SnGe4Si7 (P3m1) by vdW-DF2 => formation energy from the elements 0.09 eV per atom